Calculated properties

[transition-state theory on optB88-vdW//r2SCAN+rVV10] amorphous HfO2 with 6.7 OH per nm², reaction O-[C3H9Si]* + ZrCp(NMe2)3 → O-Zr(C5H5)(NMe2)2* + [C3H9Si]NMe2 (ZrCp(NMe2)3 = (cyclopentadienyl)tris(dimethylamido)zirconium) at a full inhibitor layer of (dimethylamino)trimethylsilane (bound by SiMe3(NMe2) + H* → SiC3H9* + C2H7N; 2.5 per nm²), less one molecule per cell,, 1.19 nm² cell, gas at 10 Pa (remark: not checked against measurements; from a constrained structure, not a true saddle; one patch of a glass that a learned potential made; with estimated vibrations): log10 of the net rate per site in s⁻¹, ignoring competing reactions (150 °C) = -13.6, log10 of the net rate per site in s⁻¹, ignoring competing reactions (250 °C) = -11.3, log10 of the net rate per site in s⁻¹, ignoring competing reactions (350 °C) = -10.5